Computed values

| compound | space group | method | result |
|---|---|---|---|
| TiNbCSe | P-3m1 | PBE | modulus of rigidity 102 GPa; E-modulus 255 GPa |
| Fe2Ga9 | I4/mmm | PBE, unrelaxed | mean altermagnetic splitting ⟨ΔE⟩ (GGA-PBE) 0.079 eV; maximum altermagnetic spin splitting (PBE) 0.49 eV; PBE current spin polarization along the optimal direction 14 %; maximum local magnetic moment (PBE) 1.74 μB |
| O6Sr2TeZn | I4/m | r2SCAN | formation enthalpy -2.23 eV atom⁻¹ |
| ordered FrI0.5Br2.5 | P2_1/m | r2SCAN+rVV10 | V/N 40.6 Å^3/atom |